* Ge dangling bond (O_3≡Ge•) near the nitrided GeO₂/Ge(001) interface, 5.1 Å into the amorphous GeO2 from interface 1, total charge 0, reaction: Ge• + HF → Ge-F + H: HISS (remark: one path at one site in one model; the released atom ends up bonded, not free; an end point may not be fully relaxed; more than one step, with one saddle converged; the path dips below its end; not checked against measurements) reverse reaction barrier 1.91 eV
* bare α-quartz SiO2(0001), closed by siloxane bridges, reaction Sn(NMe2)4 → Sn(NMe2)3* + NMe2* (dissociative adsorption), lateral cell area of 1.44 nm²: HSE06-D3(BJ)//r2SCAN+rVV10 (remark: r2SCAN+rVV10 missed its lab check on barriers; another bond may react more easily; may be largely strain) activation energy of the reverse reaction 0.02 eV
* 4H-SiC(000-1), with one H on each top C atom, etch step (*Si)CH3 + *Si-H → *Si-*Si + CH4(g) (CH4 leaving, with a neighbour's H; once the site has reacted with 2 H2), 0.98 nm² cell: HSE06-D3(BJ)//r2SCAN+rVV10 with a ωB97M-V cluster correction (remark: r2SCAN+rVV10 missed its lab check on barriers; may include the relief of strain in an etched pit; on the hexagonally stacked one of this polytype's two terraces; other bonds change too) reverse activation barrier with respect to the adsorbed final state 2.52 eV
* near-interface Si dangling bond (back bonds: 2 Si, 1 O) in Al₂O₃ on Si(001), 0.6 Å into the Si from interface 1, the upper (001) face of Si against Al2O3, total charge 0, reaction: Si-H → bare Si + H on a nearby anion: RPBE (remark: one path at one site in one model; the products have a lower arrangement; the same calculation in HSE06 missed its lab check) reverse reaction barrier 0.24 eV, energy difference between final and initial states, E_f − E_i 1.53 eV
* oxygen vacancy (V_O) close to the interface between amorphous La₂O₃ and amorphous SiO₂, 1.2 Å into the amorphous SiO2 from interface 1, total charge 0, reaction: Si-Si + a free H atom → Si• + H-Si, or a bridge of H: r2SCAN+rVV10 (remark: one path at one site in one model; may include a change elsewhere in the stack; not checked against measurements) reverse reaction barrier 1.25 eV
* near-interface Ge dangling bond with two Si and one Ge back-bonds at SiO₂ on strain-relaxed Si₀.₇₅Ge₀.₂₅(001), 1.4 Å into the Si0.75Ge0.25 from interface 1, total charge +1, reaction: Ge-H + H on an anion → bare Ge + H2: HSE06 (remark: one path at one site in one model; this method missed its lab check) reverse reaction barrier 0.34 eV
* regular Si-Ge bond near the interface of SiO2 on Ge(001), 0.2 Å into the amorphous SiO2 from interface 2, total charge 0, reaction: Si-Ge + HF → Si-F + H-Ge: r2SCAN (remark: one path at one site in one model; an end point may not be fully relaxed; not checked against measurements) reverse reaction barrier 1.76 eV
* chlorinated m-HfO₂(1̄11), Cl areal density 9.2 × 10¹⁴ cm⁻², ligand transfer Cl* + Htfac → tfac* + HCl (tfac = trifluoroacetylacetonate), which hands tfac to a top Hf atom (originally bonded to 4 O and 3 Cl), A = 1.31 nm² per surface cell: ωB97M-V//r2SCAN+rVV10 (remark: r2SCAN+rVV10 missed its lab check on barriers; a far lower form of the product probably exists; a higher saddle may lie on the way; a lower path may exist; includes the strain of a crowded layer) reverse barrier height referenced to the adsorbed products 0.82 eV
* a Si dangling bond (backed by two Si and one Ge) near the interface of SiO2 on Si0.5Ge0.5(001) strained to Si, 0.8 Å into the Si0.5Ge0.5 from interface 2, total charge 0, reaction: Si-H + HF → Si-F + H2: HISS (remark: one path at one site in one model; not checked against measurements) reverse reaction barrier 1.92 eV
* O vacancy near the interface of an amorphous HfO₂ layer on a MoS₂ monolayer, 6.1 Å into the amorphous HfO2 from interface 1, total charge +2, reaction: H in the O vacancy + H on a nearby anion → the vacancy + H2: HSE06+D3(BJ) (remark: one path at one site in one model; the products have a lower arrangement; not checked against measurements) reverse reaction barrier 0.08 eV
* Si0.5Ge0.5(100)-(2×1), with one H on each dimer atom, etch step (*Si)Si(OH)3 + H2O(g) → *SiH + Si(OH)4(g) (H2O breaking the last Si-Si back bond; once the site has reacted with 2 H2O), at the Si that starts bonded to O at 1.63, O at 1.64, O at 1.64 and Si at 2.35 Å, whose 2.35 Å bond breaks, 1.22 nm² cell: r2SCAN+rVV10 (remark: this method missed its lab check on barriers; may include the relief of strain in an etched pit; one random arrangement of the alloy) reverse activation barrier with respect to the adsorbed final state 2.38 eV
* hydroxylated ZrO₂(1̄11) (monoclinic) bearing 2.3 terminal OH/nm², 2.3 bridging OH/nm² and 2.3 H₂O/nm², etch step *Zr + *OH + HF(g) + HF(g) → *Zr-F + HF(g) + H2O(g) (HF turning OH into H2O, with a second HF as the proton's relay), 1.33 nm² slab model: rev-vdW-DF2//r2SCAN+rVV10 (remark: not checked against measurements; a higher saddle may lie on the way; a lower path may exist; the product is barely a minimum; the saddle covers only a later part of the step; the saddle covers only part of the step) reverse activation barrier with respect to the adsorbed final state 0.03 eV
* polar-face SiO₂/4H-SiC interface with a C adatom dangling bond over a second-layer C, backed by three Si, 0.5 Å into the amorphous SiO2 from interface 1, the Si face, (0001), of 4H-SiC against SiO2, total charge 0, reaction: C• + HF → C-F + H: LC-ωPBE (remark: one path at one site in one model; a route with other bond changes is lower; the released atom ends up bonded, not free; an end point may not be fully relaxed; the climb out of an intermediate well exceeds this barrier; more than one step, with one saddle converged; not checked against measurements) reverse reaction barrier 2.38 eV
* intact Al–O bond close to the Al₂O₃/Ge(001) interface, 0.9 Å into the amorphous Al2O3 from interface 1, the upper (001) face of Ge against Al2O3, total charge 0, reaction: Al-O + HF → Al-F + H-O: RPBE (remark: one path at one site in one model; a route with other bond changes is lower; the end is hardly a minimum; not checked against measurements) reverse reaction barrier 0.00 eV
* threefold-coordinated Ga atom with one dangling bond and three N neighbours, near the interface between SiO₂ and the polar faces of Al₀.₂₅Ga₀.₇₅N, 0.6 Å into the Al0.25Ga0.75N from interface 1, the metal face, (0001), of Al0.25Ga0.75N against SiO2, total charge 0, reaction: among the atoms of Ga-Cl + H2O, a step that breaks Al-Cl and forms Al-O: r2SCAN+rVV10 (remark: one path at one site in one model; a more direct path may be much lower; may include a change elsewhere in the stack; not checked against measurements) reverse reaction barrier 1.87 eV
* unpassivated (100) surface of germanium with p(2×2)-ordered asymmetric dimers, etch step COF2(g) → COF (on 1 Ge) + F (on 1 Ge) (COF2 breaking its C-F bond), 1.28 nm² slab model: HSE06-D3(BJ)//r2SCAN+rVV10 (remark: not checked against measurements; the path starts from an adduct; the saddle covers only a later part of the step; the saddle covers only part of the step) reverse barrier height 1.87 eV
* Si(100)(2×1) with two H atoms per dimer (one on each Si), etch step (*Si)SiI3 → *SiI + SiI2(g) (SiI2 leaving; once the site has reacted with 2 HI), 1.18 nm² slab model: r2SCAN+rVV10 (remark: this method missed its lab check on barriers; may include the relief of strain in an etched pit) reverse activation barrier with respect to the adsorbed final state 0.42 eV
* As dangling bond (back-bonded to two Ga and one In) near the Al₂O₃/In₀.₅Ga₀.₅As(110) interface, 1.1 Å into the In0.5Ga0.5As from interface 2, the lower (110) face of In0.5Ga0.5As against Al2O3, total charge 0, reaction: As-H → bare As + H in a nearby bond: HISS (remark: one path at one site in one model; the bonds that change differ from those named; the products have a lower arrangement; not checked against measurements) reverse reaction barrier 0.59 eV, energy difference between final and initial states, E_f − E_i 0.44 eV
* an O vacancy near the interface of SiO2 on relaxed Si0.25Ge0.75(001), 0.1 Å into the Si0.25Ge0.75 from interface 1, total charge 0, reaction: Si-Si + H2 → Si-H + H-Si: r2SCAN+rVV10 (remark: one path at one site in one model; may include a change elsewhere in the stack; not checked against measurements) reverse reaction barrier 1.97 eV
* threefold As with two Ga and one As neighbour, carrying a dangling bond, near the interface of Al₂O₃ on As-terminated GaAs(001), 1.6 Å into the GaAs from interface 2, the lower As-terminated (001) face of GaAs against Al2O3, total charge 0, reaction: As-H + H2O → As-OH + H2: RPBE (remark: one path at one site in one model; a route with other bond changes is lower; an end point may not be fully relaxed; more than one step, with one saddle converged; a lower spin state wasn't relaxed; not checked against measurements) reverse reaction barrier 2.06 eV
* amorphous Al2O3 with 7.2 F per nm², etch step *AlF + *O + HF(g) + H2O(g) → *AlF-F + *O-H + H2O(g) (HF splitting its H-F bond over AlF and O, with H2O as the proton's relay), at a site with one Al that starts bonded to F at 1.78, O at 1.80, O at 1.88, O at 1.88 and O at 1.88 Å, 1.11 nm² cell: HSE06-D3(BJ)//r2SCAN+rVV10 (remark: not checked against measurements; a barrierless path may exist; a higher saddle may lie on the way; a lower path may exist; a surface atom is also pulled from its site; one patch of a glass that a learned potential made; one site of one small amorphous model; the saddle covers only a later part of the step; the saddle covers only part of the step; the surface is metastable, as it has a lower form) reverse activation barrier with respect to the adsorbed final state 0.03 eV
* Al(111) surface, no adsorbates or surface termination groups, reaction Si2H6 → SiH3* + SiH3* (dissociative adsorption), lateral cell area of 1.10 nm²: rev-vdW-DF2//r2SCAN+rVV10 (remark: r2SCAN+rVV10 missed its lab check on barriers; a lower path may exist; other bonds change too) activation energy of the reverse reaction 1.14 eV
* bare Ta(110), reaction WF5* → WF4* + F* (further dissociation; following WF6 → WF5* + F*; the grafted W is bonded to four Ta of the surface), 1.23 nm² cell: r2SCAN+rVV10 (remark: not checked against measurements; the starting surface has a lower form) activation energy of the reverse reaction 1.19 eV
* non-crystalline Si₃N₄ with surface concentrations [NH₂] = 4.3 nm⁻² and [NH] = 4.3 nm⁻², etch step (*N)2(*NH)Si(NH2) + HF(g) + NH3(g) → (*N)2SiF(NH2)···*NH2 + NH3(g) (HF adding across the Si-N back bond (to *NH), with NH3 as the proton's relay), at the Si coordinated before reaction to four N (1.71, 1.71, 1.81, 1.85 Å), 1.16 nm² cell: HSE06-D3(BJ)//r2SCAN+rVV10 (remark: r2SCAN+rVV10 missed its lab check on barriers; a higher saddle may lie on the way; a lower path may exist; its edge-sharing tetrahedra may be unusually reactive; one patch of a glass that a learned potential made; one site of one small amorphous model; other bonds change too; the saddle covers only a later part of the step; the saddle covers only part of the step; the surface is metastable, as it has a lower form) reverse activation barrier with respect to the adsorbed final state 2.83 eV